Pt5 Ta1 (space group C2/m) was studied in HSE06, where its formation energy equals -0.7 eV atom⁻¹.